Computed values

When Rb2SnBr2I2 in I4/mmm is calculated with DFT (r2SCAN), the bulk modulus K is 15 GPa.

When MgTe in I4/m is calculated with DFT (r2SCAN), the bulk modulus K is 35 GPa.

When Cs2GeMg in Cmcm (with the lattice vectors of Cs2MgPb) is calculated with DFT (PBEsol), the bulk modulus K is 6 GPa.

We ran BEEF-vdW on AlCo3Ti2 in R-3m and found that its bulk modulus K is 175 GPa.

We ran PET-OMat-S (machine-learned potential) on O3ScTi in Pm-3m and found that its bulk modulus K is 192 GPa.

When Cr5Nb6Ni in Immm (with the lattice vectors of Nb6Mo5Ni) is calculated with DFT (PBEsol), the bulk modulus K is 134 GPa.

We ran SevenNet-0 (machine-learned potential) on As2Cs3Na6O12Sb in I222 and found that its bulk modulus K is 37 GPa.

When CsNa2Se4Ta in I-42m is calculated with DFT (PBEsol), the bulk modulus K is 19 GPa.

When α-CTa2 is calculated with SevenNet-l3i5 (machine-learned potential), the bulk modulus K is 257 GPa.

We ran DFT (PBEsol) on InN4Sc2Y in Pmmm and found that its bulk modulus K is 191 GPa.

When Sr3In3Ge2TaO14 in P321 is calculated with SevenNet-0+D3(BJ) (machine-learned potential), the bulk modulus K is 88 GPa.

We ran PET-OMAD-S (machine-learned potential) on CaF6Ni in R-3 and found that its bulk modulus K is 21 GPa.

When Cd3Zn2S2Te3 in Imm2 is calculated with Stillinger-Weber (force field), the bulk modulus K is 53 GPa.

We ran PET-OMAD-S (machine-learned potential) on C4NbScZr2 in P-1 and found that its bulk modulus K is 216 GPa.

We ran DFT (r2SCAN) on BaBiO6Sb in P312 and found that its bulk modulus K is 87 GPa.

When HfZrGe2O8 in C2/m is calculated with DFT (r2SCAN), the bulk modulus K is 235 GPa.

When Co4CuPd3 in Immm is calculated with MACE-MPA-0 (machine-learned potential), the bulk modulus K is 173 GPa.

When MnNi2 in Immm is calculated with SevenNet-l3i5 (machine-learned potential) (remark: not the ground state), the bulk modulus K is 123 GPa.

When O4SbY in I41/amd is calculated with MACE-MPA-0 (machine-learned potential), the bulk modulus K is 117 GPa.

We ran SevenNet-0 (machine-learned potential) on Ge2In2La2O in I4/mmm and found that its bulk modulus K is 52 GPa.

When SrScIr2Ga2 in P-3m1 is calculated with vdW-DF2, the bulk modulus K is 71 GPa.

We ran DFT (r2SCAN) on CoNi2Ta in P4/mmm and found that its bulk modulus K is 252 GPa.

We ran PET-OMat-S (machine-learned potential) on Co5Ni5Pd2 in C2/m and found that its bulk modulus K is 181 GPa.

We ran MACE-MPA-0 (machine-learned potential) on Pd3Cu7 in C2/m and found that its bulk modulus K is 142 GPa.

When PuSi in Fm-3m is calculated with DFT (r2SCAN) (remark: not the ground state; doubtful), the bulk modulus K is 45 GPa.

We ran DFT (r2SCAN) on GdS2Tl in R-3m and found that its bulk modulus K is 48 GPa.

We ran PET-MAD-S 1.6 (machine-learned potential) on Ba5La2SrZn8 in I4/mmm and found that its bulk modulus K is 29 GPa.

When B6PAs3Sb2 in P3m1 is calculated with DFT (PBEsol), the bulk modulus K is 129 GPa.

We ran hybrid DFT (HSE06) on AgAlLiS4Sc in I-4 and found that its bulk modulus K is 50 GPa.

We ran hybrid DFT (HSE06) on AuBa2P in R3m and found that its bulk modulus K is 24 GPa.

We ran MACE-MPA-0 (machine-learned potential) on Fe3In2B2 in Cmmm and found that its bulk modulus K is 121 GPa.

When PdWZr6 in I4/mmm is calculated with SevenNet-0 (machine-learned potential), the bulk modulus K is 103 GPa.